Computed values

| crystal | space group | case | functional | remark | result |
|---|---|---|---|---|---|
| dinickel germanide | P63/mmc | Pb dopant on a Ge site, sublattice concentration 1/12 | vdW-DF2 | doubtful: it includes the strain energy of another functional's geometry | substitution energy E_sub 1.55 eV |
| Hf2TiInN | P4/mmm | neutral In-on-Ti antisite, 30-atom cell, from the pure elements | r2SCAN | doubtful: it includes the strain energy of another functional's geometry | ΔE_f 3.40 eV |
| Ni1 Ta8 (110) | I4/mmm | 13.5 Å slab | HSEsol | doubtful: it includes the strain energy of another functional's geometry | surface energy σ 3.03 J/m^2 |
| Au1 Cu4 Sc5 (101) | P4/mmm | 12.7 Å slab | optB88-vdW | doubtful: it includes the strain energy of another functional's geometry | surface energy σ 1.66 J/m^2 |